Computed values

Formula; Symmetry; Case; Functional; Calculated Eg [eV]; experiment
BaLaNi2P2; P-3m1, trigonal; -; DFT (LDA); 0.00; -
AgBS2; P21, monoclinic; -; hybrid DFT (HSE06); 2.14; -
AgCa2In; Fm-3m, cubic; -; DFT-PBEsol; 0.00; -
Mg2GeO4 (magnesium orthogermanate); P-3m1, trigonal; -; DFT (r2SCAN); 4.30; Mg2GeO4 (spinel, Fd-3m): optical gap 5.1 eV (film, spectroscopic ellipsometry)
Bi2CdSi; I-42d, tetragonal; uniaxially strained by +2% along [100]; DFT (r2SCAN); 0.00; -
InNaSeTe; R3m, rhombohedral; -; DFT (r2SCAN); 0.81; -
CuSn5; Cmmm, orthorhombic; -; DFT-PBEsol; 0.00; -
AgRhPdZn; F-43m; -; DFT (r2SCAN); 0.00; -